Ga2 O1 Se2 (Cm, monoclinic); r2SCAN+rVV10; m*<sub>DOS</sub>,e: 0.19 m_0; effective electron mass m<sub>n</sub>* in the direction of lowest mass: 0.15 m_0; effective electron mass m<sub>n</sub>* in the direction of largest mass: 0.34 m_0; energy separation to the next conduction band at the CBM: 1.07 eV; density of states effective mass of holes m<sub>dh</sub>: 1.06 m_0; effective hole mass m<sub>h</sub>* along the direction of smallest mass: 0.28 m_0
Al1 O2 Tl1 (R-3c, rhombohedral); r²SCAN; m*<sub>DOS</sub>,e: 3.16 m_0; effective electron mass m<sub>n</sub>* in the direction of lowest mass: 0.44 m_0; effective electron mass m<sub>n</sub>* in the direction of largest mass: 4.08 m_0; energy separation to the next conduction band at the CBM: 0.06 eV; density of states effective mass of holes m<sub>dh</sub>: 1.45 m_0; effective hole mass m<sub>h</sub>* along the direction of smallest mass: 1.13 m_0